DFT results

Task: estimate the rev-vdW-DF2 result for adsorbed CH on Si-terminated NbSi2(10-12) carrying 3.9 pre-adsorbed Cl per nm² (A = 1.53 nm²).
Answer: shortest bond from adsorbate C to surface Si 1.83 Å, shortest bond from adsorbate C to surface Nb 2.34 Å and C-H bond length within the adsorbate 1.09 Å

Q: What does rev-vdW-DF2 give for CH3CNHCH on the Co/Si-terminated (110) surface of CoSi2?
A: The shortest bond from adsorbate C to surface Si is 1.86 Å, the shortest bond from adsorbate C to surface Co is 2.05 Å, the shortest bond from adsorbate N to surface Co is 2.08 Å, the longest C-H bond length within the adsorbate is 1.10 Å, the C-N bond length within the adsorbate is 1.39 Å and the N-H bond length within the adsorbate is 1.03 Å.

Task: estimate the rev-vdW-DF2 result for atomic C adsorbate on Si-terminated tetragonal WSi2(112) with a preadsorbed CO density of 9.6 per nm² (A = 1.24 nm²) (remark: the surface itself rearranges; the layer rearranges into a lower form than its reference; an adsorbed state may be short-lived; the layer has a lower arrangement that the search missed; the search may have missed a lower arrangement of the layer; may include a further rebuilding of the surface; the layer is metastable).
Answer: shortest bond from adsorbate C to surface Si 1.80 Å

Q: What does rev-vdW-DF2 give for CO on Si-precovered (15.7 nm⁻²), Si-terminated TaSi2(10-12) (A = 1.53 nm²) (remark: an adsorbed state may be short-lived; the layer has a lower arrangement that the search missed; the layer is metastable)?
A: The shortest bond from adsorbate C to surface Si is 1.99 Å and the C-O bond length within the adsorbate is 1.20 Å.

Q: What does rev-vdW-DF2 give for adsorbed CH3 on the Mo–Si-terminated t-MoSi2(110) surface (t = tetragonal)?
A: The shortest bond from adsorbate C to surface Si is 1.95 Å, the shortest bond from adsorbate C to surface Mo is 2.63 Å, the shortest bond from adsorbate H to surface Mo is 2.07 Å and the longest C-H bond length within the adsorbate is 1.15 Å.